First-principles data

compound  case  method  remark  result
nitrogen substituting for oxygen in amorphous indium zinc oxide with In:Zn = 1:3  on a fourfold-coordinated O site with Zn (1.95, 1.98, 2.01 Å) and In (2.22 Å) neighbors in the pristine host  DFT-HSE06  a learned potential made the glass; not checked against measurements, and a related check on crystals missed; a single hole may be bound too weakly; one site in one model  donor level (+/0) below Ec 0.95 eV; acceptor level (0/-) below Ec 1.13 eV; donor level (+/0) above Ev 1.03 eV; acceptor level (0/-) above Ev 0.85 eV
reaction cyclo[C(CH2CH3)(SiH)CHCHCHCH]* → (EtCp)* + SiH* on Ni/Si-terminated NiSi(010) (axes b < a < c)  -  optB88-vdW//rev-vdW-DF2  the same calculation in rev-vdW-DF2 missed its lab check  activation energy from the adsorbed reactant 0.74 eV
the gas-phase reaction Si(NMe2)3(OAc) → Si(NMe2)3 + OAc  -  a collision-limit estimate on PBE0-D3(BJ)  not checked against measurements  log10 k∞ (s⁻¹), upper bound, 200 °C -33.3; log10 k∞ (s⁻¹), upper bound, 300 °C -23.9; log10 k∞ (s⁻¹), upper bound, 400 °C -17.3
amorphous In-Ga-O with In:Ga = 1:1  O atom (bonded to 1 In and 2 Ga; 3.54 Å from the defect) at an O vacancy (charge 0; the missing O was bonded to 1 In and 2 Ga; nearest metals Ga at 1.6 Å, In at 2.2 Å, Ga at 3.1 Å, Ga at 3.7 Å and In at 3.8 Å)  DFT-r2SCAN  not checked against measurements; a learned potential made the glass; with the core hole its sign may differ  initial-state ΔBE(O 1s) vs. the O mean in the defect-free film 0.09 eV; initial-state ΔBE(O 1s) vs. the same atom without the defect 0.05 eV